| formula | case | method | remark | result |
|---|---|---|---|---|
| bilayer of GaSe-type In2SSe (S-In-In-Se from the bottom) in AbbA CaaC stacking | atomic planes listed from the bottom, A/B/C for anions and a/b/c for cations | LDA | not checked against measurements | total energy relative to the AbbA BccB-stacked bilayer 2.71 meV per unit cell; d_int (distance between the layers' facing atomic planes) 2.853 Å; electrostatic potential step Δφ across the slab (vacuum above minus below) 333.2 mV; rigid-layer shear mode frequency 14.7 cm^-1; interlayer breathing mode of rigid layers 25.8 cm^-1 |
| a parallel bilayer of GaS midway between AbbA BccB and AbbA CaaC stacking | at +2% biaxial strain, sites lettered from the bottom, anions in capitals | HSE06-D3(BJ) on r2SCAN+rVV10 geometries | not checked against measurements; sensitive to the layer spacing, which this method didn't relax | total energy relative to the AbbA BccB-stacked bilayer 19.71 meV per unit cell |
| parallel bilayer of GaSe-type InS midway between AbbA BccB and AbbA CaaC stacking | atomic planes listed from the bottom, A/B/C for anions and a/b/c for cations | optB86b-vdW | not checked against measurements | total energy relative to the AbbA BccB-stacked bilayer 19.94 meV per unit cell; d_int (distance between the layers' facing atomic planes) 3.078 Å |
| a bilayer of GaSe-type Ga2SSe (Se-Ga-Ga-S from the bottom) on GaSe-type Ga2SSe (S-Ga-Ga-Se from the bottom) midway between AbbA BccB and AbbA CaaC stacking | sites lettered from the bottom, anions in capitals | HSE06-D3(BJ) on r2SCAN+rVV10 geometries | not checked against measurements; sensitive to the layer spacing, which this method didn't relax | total energy relative to the AbbA BccB-stacked bilayer 18.34 meV per unit cell |
| parallel bilayer of GaSe in AbbA AbbA stacking | in-plane lattice strained -2% along both axes, site letters run upward, cations lowercase and anions uppercase | LDA | not checked against measurements | total energy relative to the AbbA BccB-stacked bilayer 51.16 meV per unit cell; d_int (distance between the layers' facing atomic planes) 3.833 Å |
| parallel bilayer of GaSe-type AlSe in AbbA AbbA stacking | atomic planes listed from the bottom, A/B/C for anions and a/b/c for cations | HSE06-D3(BJ) on r2SCAN+rVV10 geometries | not checked against measurements; sensitive to the layer spacing, which this method didn't relax | total energy relative to the AbbA BccB-stacked bilayer 91.49 meV per unit cell |
| a bilayer of GaSe-type In2SeTe (Te-In-In-Se from the bottom) on GaSe-type In2SeTe (Se-In-In-Te from the bottom) midway between AbbA BccB and AbbA CaaC stacking | sites lettered from the bottom, anions in capitals | HSE06-D3(BJ) on r2SCAN+rVV10 geometries | not checked against measurements; sensitive to the layer spacing, which this method didn't relax | total energy relative to the AbbA BccB-stacked bilayer 34.76 meV per unit cell |